Computed values

Calculations on a polar Pca2_1 Hf₀.₅Zr₀.₅O₂(001) slab between the Ta faces of two TaN(111) electrodes shorted together (8 cation planes thick, ordered alloy, rock-salt TaN strained to fit the film, abrupt single-domain model, polarization counted from cubic fluorite, polarized from bottom to top, with one O moved from the film's outermost layer into the electrode at the bottom interface, one per 79 Å², neutral cell) with RPBE on r2SCAN+rVV10 geometries (remark: not checked against measurements; an electrode reconstructed; the defect is spread over several sites; an unfinished lab check has two electrodes in the wrong order) yield an E(O moved into electrode) − E(O on its original site) of 0.56 eV.

Calculations on the short-circuited Mo(110)/Pca2_1-Hf₀.₅Zr₀.₅O₂(001)/Mo(110) heterostructure (8 cation planes thick, ordered alloy, bcc Mo strained to fit the film, abrupt single-domain model, polarization counted from cubic fluorite, polarized from bottom to top, with one O moved from the film's outermost layer into the electrode at the top interface, one per 79 Å², neutral cell) with LDA on r2SCAN+rVV10 geometries (remark: not checked against measurements; an unfinished lab check has two electrodes in the wrong order) yield an E(O moved into electrode) − E(O on its original site) of 2.18 eV.

Calculations on the short-circuited Rh(110)/Pca2_1-Hf₀.₅Zr₀.₅O₂(001)/Rh(110) heterostructure (8 cation planes thick, ordered alloy, fcc Rh strained to fit the film, abrupt single-domain model, polarization counted from cubic fluorite, polarized from bottom to top, with one O moved from the film's outermost layer into the electrode at the top interface, one per 79 Å², neutral cell) with LDA on r2SCAN+rVV10 geometries (remark: not checked against measurements; an unfinished lab check has two electrodes in the wrong order) yield an E(O moved into electrode) − E(O on its original site) of 3.44 eV.

With r2SCAN+rVV10, we obtain for a polar Pca2_1 Hf₀.₅Zr₀.₅O₂(001) slab between the O faces of two RuO₂(100) electrodes shorted together (8 cation planes thick, ordered alloy, rutile RuO2 strained to fit the film, abrupt single-domain model, polarization counted from cubic fluorite, polarized from bottom to top, with one O moved from the film's outermost layer into the electrode at the bottom interface, one per 79 Å², neutral cell) (remark: not checked against measurements; includes a change in the film far from the defect; an unfinished lab check has two electrodes in the wrong order; the film became distorted at an interface) an E(O moved into electrode) − E(O on its original site) of 3.91 eV.